Computed values

crystal & symmetry & method & remark & electron effective mass [m_0] \\
\hline
In$_3$GaTe$_{10}$ & No. 8 & rVV10 & - & 0.19 \\
Zn3InAlSe3S3 & P1 & r2SCAN & - & 0.21 \\
ZnGa2Se2S2 & C2 & LDA & - & 0.15 \\
Na$_2$CdZn$_3$AlGaO$_8$ & No. 1 & HSE06 & - & 0.32 \\
HfZrIr$_2$As$_2$ & No. 115 & r2SCAN & doubtful: the gap is so narrow that the bands may be inverted & 0.05 \\
Fr$_2$Li$_3$IBr$_4$ & No. 8 & PBEsol & - & 0.32 \\
Al$_2$AsSb & No. 156 & PBEsol & - & 0.10 \\
Sn$_2$HfGeP$_4$ & No. 8 & PBEsol & - & 0.55 \\
CsBaSb & No. 129 & HLE16 & doubtful & 1.38 \\
K3Ta2BiO9 & P-3m1 & mBJ & - & 0.46 \\
ScGa$_4$AlN$_6$ & No. 156 & r2SCAN+rVV10+SOC & - & 0.22 \\
RbAgBr$_2$ & No. 129 & PBEsol & - & 0.26 \\